DFT results

| compound | space group | system | functional | remark | surface energy γ [J m-2] |
|---|---|---|---|---|---|
| tetragonal BeHgTe2(1 0 2) surface | I-42d | - | r2SCAN+rVV10 | - | 0.4 |
| α-NbO2 | I41/a | (101) surface | r2SCAN+rVV10 | perhaps lowered by a distortion | 1.5 |
| Ti(TeO3)2 | P21/c | (001) surface | r2SCAN+rVV10 | - | 0.8 |
| tetragonal Be4CdTe5(1 0 0) surface | I-4m2 | - | r2SCAN+rVV10 | - | 0.5 |